Calculated properties

1. bare Cu(111), reaction HfCl4 → HfCl3* + Cl* at a full inhibitor layer of isopropanol (bound by iPrOH → C3H7O* + ½ H2; 3.4 per nm²), 1.48 nm² cell: rev-vdW-DF2//r2SCAN+rVV10 (remark: not checked against measurements; includes a rearrangement of the surface; the inhibitors move aside, over an unknown barrier; the top may be a constrained point on the way into the layer) ΔE‡ relative to the separated reactants 0.04 eV, E$_{TS}$(inhibited) − E$_{TS}$(uninhibited), each at its best site 0.67 eV
2. pristine TiN(100), tricarbonyl(trimethylenemethane)ruthenium adsorbed on a full inhibitor layer of benzaldehyde (bound by benzaldehyde → benzaldehyde*; 2.2 per nm²), less one molecule per cell,, slab cell with a surface area of 1.78 nm²: optB88-vdW//r2SCAN+rVV10 (remark: not checked against measurements) adsorption energy of the intact molecule, negative when bound -1.05 eV
3. OH-terminated amorphous Al$_2$O$_3$ (7.2 OH nm⁻²), reaction O-H* + MoO2(acac)2 → O-MoO2(acac)* + Hacac (MoO2(acac)2 = bis(acetylacetonato)dioxomolybdenum) at a full inhibitor layer of acetic acid (bound by AcOH + OH* → C2H3O2* + H2O; 5.4 per nm²), slab cell with a surface area of 1.11 nm²: ωB97M-V//r2SCAN+rVV10 (remark: not checked against measurements; crowded by its periodic images; one patch of a glass that a learned potential made; the inhibitors move aside, over an unknown barrier; the reference layer relaxed to a lower form; the slab has a lower form) activation energy from the adsorbed state 2.73 eV
4. methylated amorphous SiO2 (a model of SiOCH), with 2.8 Si-CH3 and 1.4 OH per nm², triisobutylaluminium adsorbed on a full inhibitor layer of (dimethylamino)trimethylsilane (bound by SiMe3(NMe2) + H* → SiC3H9* + C2H7N; 0.7 per nm²), 1.45 nm² cell: transition-state theory on r2SCAN+rVV10 (remark: not checked against measurements; one patch of a glass that a learned potential made; the slab may have a lower form; with estimated vibrations) Arrhenius activation energy of molecular desorption at 250 °C 0.72 eV, log10(ν$_{des}$ / s⁻¹) for desorption of the intact molecule at 250 °C 19.4, log10(k$_{des}$/s⁻¹) for molecular desorption at 150 °C 10.8, log10(k$_{des}$/s⁻¹) for molecular desorption at 250 °C 12.5
5. Ru (10$\bar{1}$0), bare, inhibitor layer of aniline (bound by aniline → C6H6N* + ½ H2), slab cell with a surface area of 0.92 nm²: optB88-vdW//r2SCAN+rVV10 (remark: r2SCAN+rVV10 missed its lab check on layers' densities and losses; its electronic state is in doubt; this form may be reached only by further steps) reaction energy per additional molecule on increasing the coverage from 0 to 1.1 nm⁻² -2.72 eV
6. W(110), with half a layer of O in threefold hollows (2×1), reaction Ru(tmm)(CO)3 → C7H5O3Ru* + H* (by C-H scission, on the surface's metal atoms; Ru(tmm)(CO)3 = tricarbonyl(trimethylenemethane)ruthenium), 1.13 nm² cell: optB88-vdW//r2SCAN+rVV10 (remark: r2SCAN+rVV10 missed its lab check on barriers; a bond of the adsorbed molecule is much longer than in the gas; a lower, reacted state exists; a structure isn't fully relaxed; the saddle may be that of another motion) activation energy from the adsorbed state 0.84 eV
7. Si(100)-(2×1) with one Si–OH and one Si–H per dimer and all Si–OH sites along the same edge of the row, reaction O-H* + RuCp2 → O-Ru(C5H5)* + CpH (RuCp2 = bis(cyclopentadienyl)ruthenium), supercell area 1.18 nm², p$_{gas}$ = 10 Pa: transition-state theory on rev-vdW-DF2//r2SCAN+rVV10 (remark: this method missed its lab check on sticking probabilities; an upper limit; with estimated vibrations) lg(r$_{net}$ / s⁻¹) per site, competing pathways excluded, T = 150 °C -16.1, lg(r$_{net}$ / s⁻¹) per site, competing pathways excluded, T = 250 °C -12.7, lg(r$_{net}$ / s⁻¹) per site, competing pathways excluded, T = 350 °C -10.6, lg(r$_{net}$ / s⁻¹) per site, competing pathways excluded, T = 450 °C -9.2
8. wz-CoO(0001) with 5.7 bridging OH nm⁻², as a model of the native oxide on cobalt, reaction O-[C6H11]* + Hf(NMe2)4 → O-Hf(NMe2)3* + [C6H11]NMe2* (Hf(NMe2)4 = tetrakis(dimethylamido)hafnium) at a full inhibitor layer of 3-hexyne (bound by hexyne + H* → C6H11*; 2.8 per nm²), less one molecule per cell,, supercell area 1.40 nm², p$_{gas}$ = 10 Pa: transition-state theory on rev-vdW-DF2//r2SCAN+rVV10 (remark: not checked against measurements; an unconfirmed saddle; the product can fall back, so it assumes a further step that takes 1 s; this method nearly closes the oxide's gap; with estimated vibrations) lg(r$_{net}$ / s⁻¹) per site, competing pathways excluded, T = 150 °C -18.1, lg(r$_{net}$ / s⁻¹) per site, competing pathways excluded, T = 250 °C -17.7, lg(r$_{net}$ / s⁻¹) per site, competing pathways excluded, T = 350 °C -18.3
9. Co (0001), bare, reaction C4H7O* + H2 → butanal + H* at a full inhibitor layer of butanal (bound by butanal → C4H7O* + ½ H2; 6.1 per nm²), supercell area 1.47 nm², p$_{gas}$ = 10 Pa: transition-state theory on r2SCAN+rVV10 (remark: this method missed its lab check on layers' densities and losses; a higher saddle may lie on the way; an upper limit; the reference surface relaxed to a lower form; the surface rearranged as it relaxed) log10 of the reaction probability at 250 °C -7.5
10. OH-terminated amorphous HfO$_2$ (6.7 OH nm⁻²), reaction [CHO2]* + HfCl4 → Cl* + [CHO2]HfCl3* at a full inhibitor layer of HCOOH (bound by HCOOH + OH* → CHO2* + H2O; 6.7 per nm²), supercell area 1.19 nm², p$_{gas}$ = 10 Pa: transition-state theory on rev-vdW-DF2//r2SCAN+rVV10 (remark: not checked against measurements; from a constrained structure, not a true saddle; in the adsorbed product the ligand only bridges to the surface; no saddle was found; one patch of a glass that a learned potential made; the product can fall back, so it assumes a further step that takes 1 s; with estimated vibrations) lg(r$_{net}$ / s⁻¹) per site, competing pathways excluded, T = 150 °C -3.9, lg(r$_{net}$ / s⁻¹) per site, competing pathways excluded, T = 250 °C -5.7, lg(r$_{net}$ / s⁻¹) per site, competing pathways excluded, T = 350 °C -6.9
11. bare TiC(100), reaction Hf(NMe2)4 → C8H23HfN4* + H* (by C-H scission; Hf(NMe2)4 = tetrakis(dimethylamido)hafnium), 1.21 nm² cell, gas at 10 Pa: transition-state theory on optB88-vdW//r2SCAN+rVV10 (remark: r2SCAN+rVV10 missed its lab check on sticking probabilities) log10 of the forward rate constant from the adsorbed state (s⁻¹) at 250 °C 4.6
12. bare tetragonal W2N(001), of the β-Mo2N type, MoO2Cl2 adsorbed on a full inhibitor layer of (dimethylamino)trimethylsilane (bound by SiMe3(NMe2) → SiC5H14N* + ½ H2; 2.0 per nm²), less one molecule per cell,, 1.46 nm² cell: transition-state theory on rev-vdW-DF2//r2SCAN+rVV10 (remark: not checked against measurements; a better pose may have been missed; its electronic state is in doubt; the slab has a lower form; with estimated vibrations) Arrhenius activation energy of molecular desorption at 400 °C 5.08 eV, log10(k$_{des}$/s⁻¹) for molecular desorption at 250 °C -29.5, log10(k$_{des}$/s⁻¹) for molecular desorption at 400 °C -18.6, log10(k$_{des}$/s⁻¹) for molecular desorption at 550 °C -11.7